Calculations on CH2C(O)CHC(CH2)O adsorbed on Ru(0001) with RPBE//rev-vdW-DF2 (remark: the same calculation in rev-vdW-DF2 missed its lab check) yield a formation energy (against CH4(g), H2O(g) and H2(g)) of 6.32 eV.

With r2SCAN+rVV10//rev-vdW-DF2, we obtain for AlH3F adspecies on the Al termination of Al3Ta(110) (remark: the same calculation in rev-vdW-DF2 missed its lab check; some starts fell apart, so it may be short-lived) a formation energy (against Al(s), HF(g) and H2(g)) of -2.70 eV.

With optB88-vdW//rev-vdW-DF2, we obtain for star-C4 adsorbed on Si-terminated PtSi(011) (axes b < a < c) (star-C4: three bare carbon atoms around a fourth) (remark: the same calculation in rev-vdW-DF2 missed its lab check; the surface itself rearranges) a formation energy (against CH4(g) and H2(g)) of 10.55 eV.

Calculations on SiOH adsorbed on the Mo(321) surface with r2SCAN+rVV10//rev-vdW-DF2 (remark: the same calculation in rev-vdW-DF2 missed its lab check) yield a formation energy (against H2O(g), SiH4(g) and H2(g)) of -2.84 eV.

Calculations on O interstitial defect in a low-density amorphous InGaZnO4 network (5.24 g cm⁻³) (at a site where it rests at charge 0 as a peroxide ion, with O bonded to Ga at 1.99 Å, In at 2.21 Å, and O bonded to Zn at 2.07 Å, In at 2.25 Å, Zn at 2.29 Å, Fermi level at the conduction band minimum, against ½O2) with HSE06 (relaxed in HSE06) (remark: a learned potential made the glass; not checked against measurements, and a related check on crystals missed; one site in one model; includes a lasting rearrangement of the glass) yield a formation energy (charge -2) of -1.53 eV.

With HISS, we obtain for substitutional N at the O site in amorphous Ga2O3 (O site, originally CN = 3 with r(O–Ga) = 1.86, 1.89, 1.96 Å, EC − EF = 0, w.r.t. ½N2 and ½O2) (remark: a learned potential made the glass; not checked against measurements, and a related check on crystals missed; one site in one model) a formation energy (charge +1) of 7.00 eV and a formation energy (charge -1) of 2.51 eV.

With RPBE//rev-vdW-DF2, we obtain for SiHCl2 adsorbed on Co/Si-terminated CoSi(100) (remark: the same calculation in rev-vdW-DF2 missed its lab check) a formation energy (against HCl(g), SiH4(g) and H2(g)) of -2.01 eV.

With optB88-vdW//rev-vdW-DF2, we obtain for CH3C(C)CH3 adsorbed on Ir(111) (remark: the same calculation in rev-vdW-DF2 missed its lab check) a formation energy (against CH4(g) and H2(g)) of 2.23 eV.